## non-crystalline Ge₀.₄₂Sb₀.₂₅Te₀.₂₅Se₀.₀₈
r²SCAN with HSE06's shift results
remark: a learned potential made the glass
optical constant n at 1550 nm: 5.066